RbPuGeTe3 (P2_1/m) by r2SCAN+rVV10 -> depth of the opposite-spin VBM below the overall VBM 0.40 eV, width of the fully spin-polarized energy window above the CBM 0.01 eV
C6H12CuN4OS2 (Cc) by r2SCAN+rVV10 -> depth of the opposite-spin VBM below the overall VBM 0.11 eV, width of the fully spin-polarized energy window above the CBM 2.71 eV
YbMnF5 (C2/c) by r2SCAN+U -> depth of the opposite-spin VBM below the overall VBM 1.56 eV, width of the fully spin-polarized energy window above the CBM 3.87 eV
LiSrAmTeO6 (Pc) by DFT (r2SCAN) -> depth of the opposite-spin VBM below the overall VBM 1.86 eV, width of the fully spin-polarized energy window above the CBM 1.90 eV
In3NpCl6 (P2_1/c) by r2SCAN+U -> depth of the opposite-spin VBM below the overall VBM 0.77 eV, width of the fully spin-polarized energy window above the CBM 0.07 eV
MgUI6 (C2/c) by r2SCAN+rVV10 -> depth of the opposite-spin VBM below the overall VBM 0.63 eV, width of the fully spin-polarized energy window above the CBM 0.97 eV
EuGa3(BO3)4 (C2) by DFT (r2SCAN) -> depth of the opposite-spin VBM below the overall VBM 0.13 eV, width of the fully spin-polarized energy window above the CBM 3.95 eV
Tl2USnSe4 (P2/m) by r2SCAN+rVV10 -> depth of the opposite-spin VBM below the overall VBM 0.09 eV, width of the fully spin-polarized energy window above the CBM 0.52 eV
C22H18CuN10O14S4 (P-1) by r2SCAN+rVV10 -> depth of the opposite-spin VBM below the overall VBM 0.00 eV, width of the fully spin-polarized energy window above the CBM 0.24 eV
Li4Ce3YSe8 (R-3m) by DFT (r2SCAN) -> depth of the opposite-spin VBM below the overall VBM 1.36 eV, width of the fully spin-polarized energy window above the CBM 0.15 eV
Sr3CoIrO6 (C2/c) by r2SCAN+U -> depth of the opposite-spin VBM below the overall VBM 0.01 eV, width of the fully spin-polarized energy window above the CBM 2.57 eV
NiV3(PO4)6 (P1) by r2SCAN+U -> depth of the opposite-spin VBM below the overall VBM 0.37 eV, width of the fully spin-polarized energy window above the CBM 0.85 eV